(0001)-oriented wurtzite Al0.67Sc0.33N between shorted (111)-oriented platinum electrodes, 8 cation planes, ordered alloy with zigzag chains of the minority cation, fcc Pt strained to the film, abrupt single-domain model, first metal plane of the top electrode replaced by Ta, polarization pointing toward the top interface | LDA on r²SCAN+rVV10 geometries (remark: not checked against measurements; an electrode reconstructed) | shift of the top interface's electron barrier from the unmodified interface's: -0.38 eV
a shorted capacitor of polar (Pca21) Hf0.5Zr0.5O2 (111) between Ru(0001) electrodes, 6 cation planes thick, ordered alloy, hcp Ru strained to fit the film, abrupt single-domain model, polarization counted from cubic fluorite, with Mo in place of the metal of the electrode's first plane at its top interface, polarized toward the top interface | LDA on r²SCAN+rVV10 geometries (remark: not checked against measurements) | shift of the top interface's electron barrier from the unmodified interface's: -0.64 eV